At the BLYP level, TiSi3O8 (P3m1, No. 156) shows a hole mass (harmonic mean over directions) of 1.504 m_e. According to DFT-PBEsol, α-quartz SiO2 (under biaxial strain of +1.2% in the (0001) plane) has an energy relative to the unstrained cell of 0.429 meV/atom and a mean in-plane stress, positive in tension of 0.853 GPa. At the MACE-MPA-0 (machine-learned potential) level, AgCuAl (P3m1) shows a shear modulus (Hill average) of 33.99 GPa, a Young's modulus (Hill average) of 90.97 GPa, an elastic constant C11 of 135.2 GPa, an elastic constant C12 of 71.75 GPa, an elastic constant C13 of 63.12 GPa and an elastic constant C33 of 182.4 GPa. According to PET-OMAD-S (machine-learned potential), ordered MgS0.5Se0.5 (Cm, No. 8) has a formation energy of -1.32 eV/atom. At the r2SCANh+D4 level, In3P2As (Imm2) shows a calculated band gap of 1.21 eV. According to PET-OMat-S (machine-learned potential), ordered Ba0.5Sr0.5HfO3 (P4/mmm, No. 123) (under biaxial strain of -1% in the (100) plane) has a volume of 14.3 Å³/atom. According to DFT-PBEsol, Ni3Sn2Bi2 (Cm) (remark: doubtful: the k-mesh, or the interpolation on it, may be too coarse) has a density of states within about 0.2 eV of the Fermi level of 0.440 states/eV per atom. At the DFT-PBEsol level, ZrTaCu2 (Pmma) shows a density of states at the Fermi level of 1.085 states/eV per atom. At the SCAN level, InAlNSb (R3m, No. 160) shows a formation energy of -0.07 eV/atom. According to DFT (LDA), TaHf3Se2Te6 (P3m1, No. 156) has a density of states within about 0.4 eV of the Fermi level of 0.526 states/eV per atom. At the DFT-PBEsol level, a 2D form of HfSSe shows a mean electron effective mass of 0.34 m_e. At the DFT (LDA) level, MgLaAlO4 (I4mm, No. 107) shows a hole mass (harmonic mean over directions) of 2.214 m_e.